DFT results

* Ti substituting for Al at the Σ3 (111)[1-10] symmetric tilt grain boundary in CsCl-type NiAl, 1.76 solute atoms per nm²: r2SCAN shortest Ti-Ni distance 2.40 Å, shortest Ti-Al distance 2.91 Å, Bader charge of the Ti solute 1.40 e, expansion normal to the boundary, relative to the clean one 0.01 Å